Computed values

Ta(100) on TeO2(101) by r2SCAN+rVV10 (remark: this method failed a lab check: work of separation) => work of separation 4.09 J m⁻²
Ac(111) on LaH2(111) by r2SCAN+rVV10 => work of separation 1.31 J m⁻², closest atomic contact across the interface 2.51 Å, contact potential difference Φ(Ac) − Φ(LaH2) 0.581 eV
Fm-3m TiN(100) on P42/mnm ZnSb2O6(100) by r2SCAN+rVV10 (remark: this method failed a lab check: work of separation) => work of separation 2.62 J m⁻²
Ir(111) deposited on SrMoO4(112) by r2SCAN+rVV10 (remark: this method failed a lab check: a work of adhesion's change between two substrates) => work of separation 0.770 J m⁻², W_adh (upper limit 2 × metal surface energy) 0.771 J m⁻², contact angle θ 137 degrees
WO3(001) on SrMg2As2(0001) by r2SCAN+rVV10 => work of separation 0.705 J m⁻², closest atomic contact across the interface 1.94 Å, interfacial dipole energy 1.68 eV
Pm-3m YPd3(110) on R-3m Ba3Nb2O8(01-12), fit 2 by r2SCAN+rVV10 (remark: this method failed a lab check: work of separation) => work of separation 1.39 J m⁻²
AlAs(111)A on Bi2Se3(0001) by r2SCAN+rVV10 => work of separation 0.748 J m⁻², closest atomic contact across the interface 2.38 Å, interfacial dipole energy -0.474 eV
Im-3m Mo(110) on P63/mmc Pt2Si3(0001), fit 2 by r2SCAN+rVV10 => work of separation 3.98 J m⁻², closest atomic contact across the interface 2.40 Å, contact potential difference Φ(Mo) − Φ(Pt2Si3) 0.263 eV
WO3(001) on CaWO4(001) by r2SCAN+rVV10 => work of separation 0.525 J m⁻², closest atomic contact across the interface 2.36 Å, interfacial dipole energy -0.655 eV
AuSn4(010) on AgInTe2(001) by r2SCAN+rVV10 (remark: this method failed a lab check: work of separation) => work of separation 0.657 J m⁻²
Ni3Sn4(001) on Co2MnSn(110) by r2SCAN+rVV10 => work of separation 2.46 J m⁻², closest atomic contact across the interface 2.56 Å, contact potential difference Φ(Ni3Sn4) − Φ(Co2MnSn) -0.145 eV
R-3m B13C2(0001) on C2/c CaAl4O7(110) by r2SCAN+rVV10 (remark: this method failed a lab check: work of separation) => work of separation 2.48 J m⁻²
Tl2BeF4(001) on rhombohedral MoS2(0001) by r2SCAN+rVV10 => work of separation 0.257 J m⁻², closest atomic contact across the interface 3.27 Å, interfacial dipole energy 0.0613 eV
P4/mmm TiAl(110) on I4/mmm Nd2O2Te(102) by r2SCAN+rVV10 (remark: this method failed a lab check: work of separation) => work of separation 1.38 J m⁻²
R-3c RhF3(10-14) on R-3c AlF3(10-14) by r2SCAN+rVV10 => work of separation 2.96 J m⁻², closest atomic contact across the interface 1.82 Å, interfacial dipole energy -0.950 eV
Li(110) on Ti2GaC(0001) by r2SCAN+rVV10 => work of separation 2.06 J m⁻², closest atomic contact across the interface 2.77 Å, contact potential difference Φ(Li) − Φ(Ti2GaC) -1.60 eV
InGaSb2(001) [zincblende (100)] on tetragonal PbTiO3(100) by r2SCAN+rVV10 => work of separation 0.700 J m⁻², closest atomic contact across the interface 1.94 Å, interfacial dipole energy 0.964 eV
C2/c SrSiO3(10-1) on Fm-3m K2PtCl6(100) by r2SCAN+rVV10 => work of separation 0.563 J m⁻², closest atomic contact across the interface 2.61 Å, interfacial dipole energy 1.34 eV
Sn(100) on ThNi2(10-10) by r2SCAN+rVV10 => work of separation 2.97 J m⁻², closest atomic contact across the interface 2.46 Å, contact potential difference Φ(Sn) − Φ(ThNi2) -0.667 eV
SnSe2(0001) on SiS2(110) by r2SCAN+rVV10 => work of separation 0.147 J m⁻², closest atomic contact across the interface 3.33 Å, interfacial dipole energy 0.0391 eV
TiO2(112) [I4_1/amd] on SiGe(110) by r2SCAN+rVV10 => work of separation 1.21 J m⁻², closest atomic contact across the interface 1.65 Å, interfacial dipole energy 0.278 eV
tetragonal MoO2(100) on PtIn2(110) by r2SCAN+rVV10 => work of separation 0.815 J m⁻², closest atomic contact across the interface 2.17 Å, contact potential difference Φ(MoO2) − Φ(PtIn2) 1.86 eV
BiOI(001) on SrTiO3(100) by r2SCAN+rVV10 => work of separation 0.396 J m⁻², closest atomic contact across the interface 3.18 Å, interfacial dipole energy -0.795 eV
GeSb2Te4(0001) on SrO(100) by r2SCAN+rVV10 => work of separation 0.343 J m⁻², closest atomic contact across the interface 3.50 Å, interfacial dipole energy 0.654 eV
Pm-3m VIr3(111) on Fm-3m Pt(111) by r2SCAN+rVV10 => work of separation 5.27 J m⁻², closest atomic contact across the interface 2.67 Å, contact potential difference Φ(VIr3) − Φ(Pt) -0.500 eV
Cu2O(111) on Ag2SO4(001) by r2SCAN+rVV10 => work of separation 1.30 J m⁻², closest atomic contact across the interface 1.89 Å, interfacial dipole energy 0.382 eV
SnSe(111) [Cmcm] on BaGeF6(01-12) by r2SCAN+rVV10 => work of separation 0.351 J m⁻², closest atomic contact across the interface 2.44 Å, interfacial dipole energy -0.112 eV
Fm-3m ZrO2(110) on R-3 MnTiO3(01-12) by r2SCAN+rVV10 => work of separation 2.10 J m⁻², closest atomic contact across the interface 1.80 Å, interfacial dipole energy -1.16 eV
Al4C3(0001) on CaIn2P2(0001) by r2SCAN+rVV10 => work of separation 0.830 J m⁻², closest atomic contact across the interface 2.50 Å, interfacial dipole energy -0.817 eV
Cu2HgSiS4(110) on SnO2(100) by r2SCAN+rVV10 => work of separation 0.394 J m⁻², closest atomic contact across the interface 2.16 Å, interfacial dipole energy -1.03 eV
Pnma MoO3(100) on Fdd2 Sr3P4(010) by r2SCAN+rVV10 => work of separation 1.13 J m⁻², closest atomic contact across the interface 2.40 Å, interfacial dipole energy 3.61 eV
Pt(111) on CaCO3(10-14) by r2SCAN+rVV10 (remark: this method failed a lab check: work of separation) => work of separation 0.763 J m⁻²